Calculated properties

corundum (Al2O3), copper dopant on an aluminum site (Cu_Al), neutral, 2 unpaired electrons, averaged over directions by PBEsol (partly with r2SCAN force constants) + T-matrix and Boltzmann transport (remark: the same calculation in r2SCAN missed its lab check; leaves out scattering by the defect's spin or reorientation) → lattice thermal conductivity at 300 K (1e17 defects/cm³) 36.5 W/(m K), lattice thermal conductivity at 300 K (1e18 defects/cm³) 36.4 W/(m K), lattice thermal conductivity at 300 K (1e19 defects/cm³) 35.9 W/(m K), lattice thermal conductivity at 300 K (1e20 defects/cm³) 31.9 W/(m K), lattice thermal conductivity at 300 K (1e21 defects/cm³) 20.5 W/(m K)
the reaction SiF2I* → SiFI* + F* on Si-terminated TaSi2(10-12) by r2SCAN+rVV10//rev-vdW-DF2 (remark: not checked against measurements) → reaction energy (each species adsorbed separately) 0.50 eV
bare C54-TiSi2(001), reaction MoO2Br2 → MoOBr2* + O*, 1.57 nm² cell, gas at 10 Pa by transition-state theory on r2SCAN+rVV10 (remark: this method missed its lab check on sticking probabilities; a higher saddle may lie on the way; includes a rearrangement of the surface; other bonds change too; the product can fall back, so it assumes a further step that takes 1 s; the slab has a lower form; with estimated vibrations) → log10 of the net rate per site in s⁻¹, ignoring competing reactions (150 °C) 0.9, log10 of the net rate per site in s⁻¹, ignoring competing reactions (250 °C) 1.0, log10 of the net rate per site in s⁻¹, ignoring competing reactions (350 °C) 1.0, log10 of the net rate per site in s⁻¹, ignoring competing reactions (450 °C) 1.0
shorted MIM capacitor with a wurtzite AlN(0001) dielectric and W(110) electrodes, 12 cation planes thick, bcc W strained to fit the film, abrupt single-domain model by r2SCAN+rVV10 (remark: not checked against measurements) → out-of-plane zero-field polarization of the structure in the film's middle (counted from the layered hexagonal structure) 136.6 μC/cm², electric displacement field in the film's middle 138.0 μC/cm², out-of-plane strain in the film's middle (relative to the bulk at the same in-plane lattice) 0.1 %, mean out-of-plane polar cation-anion offset in the bulk 0.59 Å
Mo(110), with half a layer of O in threefold hollows (2×1), surface Mo atom (bonded to H, 2 O and 10 Mo; 1.1 Å below the adsorbate-free surface's top heavy atom) beside reacted SiH3(NiPr2) (split into C6H16NSi (on O) and H (on Mo)), coverage 0.89 per nm² by r2SCAN on r2SCAN+rVV10 geometries (remark: other products may be lower) → Bader charge of Mo (ground state) 0.61 e, Bader charge of Mo (with the core hole, counting its charge) 0.15 e
gas-phase ion-pair formation e⁻ + Hacnac → CH3NHC(CH2)CHC(O)CH3⁺ (rearranged) + H⁻ + e⁻, parent molecule: 4-methylamino-3-penten-2-one by PBE0-D3(BJ)//ωB97X-D3(BJ) (remark: not checked against measurements) → thermochemical threshold energy at 0 K 10.12 eV
fluorine-terminated (0001) surface of α-quartz SiO2 (9.7 F atoms per nm²), etch step (*O)SiF3 + HCl(g) → *OH + SiClF3(g) (HCl breaking the last Si-O back bond; once the site has reacted with 1 HF), 1.44 nm² cell by HSE06-D3(BJ)//r2SCAN+rVV10 (remark: not checked against measurements) → adsorption energy before reaction (negative if bound) -0.21 eV, reaction energy (from the separated reactants to the separated products) 0.38 eV, reaction energy (from the separated reactants to the adsorbed products, before desorption) -0.04 eV, desorption energy of the gaseous product 0.43 eV
4H-SiC(0001), with one OH on each top Si atom, reaction O-H* + HfCl4 → O-HfCl3* + HCl (first ligand exchange), 0.98 nm² cell by HSE06-D3(BJ)//r2SCAN+rVV10 (remark: r2SCAN+rVV10 missed its lab check on barriers; on the hexagonally stacked one of this polytype's two terraces) → activation barrier (from the adsorbed state) 0.33 eV, transition-state energy (relative to the separated reactants) -0.94 eV, reverse barrier (from the adsorbed products) 0.64 eV, overall barrier (largest rise from any state to a later one, desorption included) 0.39 eV
the gas-phase reaction SbH2(OSiMe3) → SbH + SiMe3(OH) by transition-state theory on r2SCAN-D4//PBE0-D3(BJ) (remark: not checked against measurements; the products need a change of spin) → log10 of the high-pressure rate constant in s⁻¹ (200 °C) -8.3, log10 of the high-pressure rate constant in s⁻¹ (300 °C) -4.5, log10 of the high-pressure rate constant in s⁻¹ (400 °C) -1.8
Ag adatom on substrate-free graphene with a 5/7-ring tilt grain boundary of misorientation 21.8° by r2SCAN+rVV10 (remark: this method missed its lab check) → binding energy (at its deepest site, against the free atom, positive if bound) 0.36 eV, energy relative to the free atom (at the transition state for passing through) 7.34 eV, energy relative to bulk Ag (at its deepest site) 2.80 eV, energy relative to bulk Ag (at the transition state for passing through) 10.50 eV, energy relative to an adatom on the pristine sheet (at its deepest site) -0.09 eV, energy relative to an adatom on the pristine sheet (at the transition state for passing through) 7.61 eV
barium-doped Hf0.5Zr0.5O2 in the polar Pca2_1 phase, Ba on 3.12% of cation sites with compensating V_O on 1.56% of O sites, (111) film at -1% biaxial strain, one quasi-random Zr16Hf15BaO63 cell, single domain, axis 1 the long one and 3 along the polarization as counted from fluorite by r2SCAN+rVV10 (remark: not checked against measurements) → piezoelectric constant d33,f of a clamped film (along its normal) -3.18 pm/V
Cu (space group Fm-3m), free-standing 3.1 nm thick (111) film, 15 atomic layers, 300 K, current along [10-1] by DFT-r2SCAN (remark: not checked against measurements) → ballistic conductance per width 46.6 G₀/nm, ballistic conductance per cross-sectional area 1.17 ×10¹⁵ S/m², ratio to the bulk's ballistic conductance per area 0.993, ratio to the bulk's conductivity (at the same constant relaxation time) 0.935